According to r²SCAN+rVV10 shifted to the HSE06 gap, K2PdBr2Cl4 [I4/mmm] has a n_⊥c (λ = 589 nm) of 2.41 and a n_c(589 nm) of 2.84.
At the r²SCAN shifted to the HSE06 gap level, tetragonal VMgAgO4 [I-4] shows a n_⊥c (λ = 589 nm) of 1.92 and a n_c(589 nm) of 1.96.
At the r²SCAN+rVV10 shifted to the HSE06 gap level, orthorhombic C2H5LiO2 [Pbca] shows a refractive index along the a axis at 589 nm of 1.56, a refractive index along the b axis at 589 nm of 1.56 and a n_c(589 nm) of 1.58.
At the r²SCAN shifted to the HSE06 gap level, monoclinic Sr3AtO7 [Cm] shows a 589 nm refractive index along an indicatrix axis inclined at 18° to a of 1.97, a refractive index along the b axis at 589 nm of 2.02 and a principal index of refraction at λ = 589 nm with vibration direction 51° from c of 2.08.
According to r²SCAN shifted to the HSE06 gap, monoclinic WSr4N4Cl2 [P2_1/m] has a refractive index along the b axis at 589 nm of 2.07, a 589 nm refractive index along an indicatrix axis inclined at 11° to a of 2.08 and a principal index of refraction at λ = 589 nm with vibration direction 19° from c of 2.12.
According to r²SCAN shifted to the HSE06 gap, orthorhombic CrY3S6 [Pnnm] has a refractive index along the a axis at 589 nm of 3.12, a refractive index along the b axis at 589 nm of 3.21 and a n_c(589 nm) of 3.17.
At the r²SCAN+U+rVV10 shifted to the HSE06 gap level, tetragonal VCs2IBr5 [I4mm] shows a n_⊥c (λ = 589 nm) of 2.33 and a n_c(589 nm) of 2.39.
According to r²SCAN+U shifted to the HSE06 gap, tetragonal VTiSr3O7 [I4mm] has a n_⊥c (λ = 589 nm) of 2.14 and a n_c(589 nm) of 2.23.
According to r²SCAN shifted to the HSE06 gap, tetragonal PtNd2BaO5 [P4/mbm] has a n_⊥c (λ = 589 nm) of 2.27 and a n_c(589 nm) of 2.31.
According to r²SCAN+rVV10 shifted to the HSE06 gap, triclinic C11H8IN3O2 [P-1] has a principal index of refraction at λ = 589 nm with vibration direction 37° from c of 1.56, a 589 nm refractive index along an indicatrix axis inclined at 44° to a of 1.87 and a 589 nm refractive index along an indicatrix axis inclined at 51° to a of 2.15.
According to r²SCAN+rVV10 shifted to the HSE06 gap, C28H18N4O4S4 [P-1] has a 589 nm refractive index along an indicatrix axis inclined at 23° to a of 1.88, an index of refraction at 589 nm along a principal axis tilted 45° from b of 2.07 and a principal index of refraction at λ = 589 nm with vibration direction 33° from c of 2.17.
At the r²SCAN+rVV10 shifted to the HSE06 gap level, triclinic C18H14MnN8O4 [P-1] shows a 589 nm refractive index along an indicatrix axis inclined at 42° to a of 1.46, a principal index of refraction at λ = 589 nm with vibration direction 51° from c of 1.85 and an index of refraction at 589 nm along a principal axis tilted 48° from b of 1.89.
At the r²SCAN+rVV10 shifted to the HSE06 gap level, monoclinic AuHgBr4 [C2/c] shows a principal index of refraction at λ = 589 nm with vibration direction 5° from c of 2.09, a refractive index n for 589 nm light polarised nearly normal to the b–c plane of 2.15 and an index of refraction at 589 nm along a principal axis tilted 10° from b of 2.56.
According to r²SCAN+U shifted to the HSE06 gap, trigonal CaCrP2O8 [P-3] has a n_⊥c (λ = 589 nm) of 2.34 and a n_c(589 nm) of 2.56.
According to r²SCAN+rVV10 shifted to the HSE06 gap, triclinic C11H12AgBrN2 [P-1] has an index of refraction at 589 nm along a principal axis tilted 38° from b of 1.79, a 589 nm refractive index along an indicatrix axis inclined at 35° to a of 1.90 and a principal index of refraction at λ = 589 nm with vibration direction 19° from c of 1.97.
At the r²SCAN shifted to the HSE06 gap level, trigonal IrAgCaF6 [P-31c] shows a n_⊥c (λ = 589 nm) of 1.65 and a n_c(589 nm) of 1.61.
According to r²SCAN+rVV10 shifted to the HSE06 gap, C6H8O4Zn [P-1] has an index of refraction at 589 nm along a principal axis tilted 27° from b of 1.56, a principal index of refraction at λ = 589 nm with vibration direction 23° from c of 1.61 and a 589 nm refractive index along an indicatrix axis inclined at 38° to a of 1.69.
At the r²SCAN+rVV10 shifted to the HSE06 gap level, rhombohedral PtO2N2 [R-3m] shows a n_⊥c (λ = 589 nm) of 2.35 and a n_c(589 nm) of 1.95.
According to r²SCAN+rVV10 shifted to the HSE06 gap, orthorhombic PuZnKTe3 [Cmcm] has a refractive index along the a axis at 589 nm of 3.60, a refractive index along the b axis at 589 nm of 2.64 and a n_c(589 nm) of 2.99.
At the r²SCAN+U shifted to the HSE06 gap level, triclinic Mn2C3O9 [P1] shows a principal index of refraction at λ = 589 nm with vibration direction 62° from c of 1.76, a 589 nm refractive index along an indicatrix axis inclined at 17° to a of 1.93 and an index of refraction at 589 nm along a principal axis tilted 35° from b of 2.12.
According to r²SCAN shifted to the HSE06 gap, monoclinic Ra(OH)2·H2O [P2_1/m] has a 589 nm refractive index along an indicatrix axis inclined at 57° to a of 1.62, a principal index of refraction at λ = 589 nm with vibration direction 33° from c of 1.64 and a refractive index along the b axis at 589 nm of 1.67.
According to r²SCAN shifted to the HSE06 gap, TlNbV2O8 [Pnma] has a refractive index along the a axis at 589 nm of 2.27, a refractive index along the b axis at 589 nm of 2.26 and a n_c(589 nm) of 2.30.
According to r²SCAN shifted to the HSE06 gap, orthorhombic Mg2Ba2B2TeO10 [Cmce] has a refractive index along the a axis at 589 nm of 1.78, a refractive index along the b axis at 589 nm of 1.81 and a n_c(589 nm) of 1.81.
According to r²SCAN shifted to the HSE06 gap, monoclinic Bi4O5Br2 [P2_1] has a 589 nm refractive index along an indicatrix axis inclined at 29° to a of 2.32, a refractive index along the b axis at 589 nm of 2.39 and a principal index of refraction at λ = 589 nm with vibration direction 37° from c of 2.39.
According to r²SCAN shifted to the HSE06 gap, trigonal NpPdPbO6 [P-31c] has a n_⊥c (λ = 589 nm) of 2.91 and a n_c(589 nm) of 2.76.
At the r²SCAN shifted to the HSE06 gap level, monoclinic LuSrLiS3 [C2/m] shows a principal index of refraction at λ = 589 nm with vibration direction 5° from c of 2.31, a refractive index n for 589 nm light polarised nearly normal to the b–c plane of 2.37 and a refractive index along the b axis at 589 nm of 2.38.
At the r²SCAN+rVV10 shifted to the HSE06 gap level, monoclinic LaKSiS4 [P2_1] shows a refractive index at 589 nm nearly normal to the ab plane of 2.21, a refractive index along the b axis at 589 nm of 2.25 and a 589 nm refractive index along an indicatrix axis inclined at 6° to a of 2.30.
According to r²SCAN shifted to the HSE06 gap + SOC, trigonal ordered Mg0.5Cd0.5Te [P3m1] has a n_⊥c (λ = 589 nm) of 3.11 and a n_c(589 nm) of 3.34.
At the r²SCAN+rVV10 shifted to the HSE06 gap level, monoclinic AcCaLiSe3 [P2_1/m] shows a 589 nm refractive index along an indicatrix axis inclined at 45° to a of 2.41, a principal index of refraction at λ = 589 nm with vibration direction 32° from c of 2.49 and a refractive index along the b axis at 589 nm of 2.51.
At the r²SCAN+rVV10 shifted to the HSE06 gap level, orthorhombic SCl2 [P2_12_12_1] shows a refractive index along the a axis at 589 nm of 1.83, a refractive index along the b axis at 589 nm of 2.24 and a n_c(589 nm) of 2.25.
At the r²SCAN+U shifted to the HSE06 gap level, CaFe2CmO6 [P-1] shows an index of refraction at 589 nm along a principal axis tilted 43° from b of 1.51, a principal index of refraction at λ = 589 nm with vibration direction 11° from c of 1.46 and a 589 nm refractive index along an indicatrix axis inclined at 41° to a of 2.51.
According to r²SCAN shifted to the HSE06 gap, rhombohedral SrPuB2O6 [R-3] has a n_⊥c (λ = 589 nm) of 1.86 and a n_c(589 nm) of 1.78.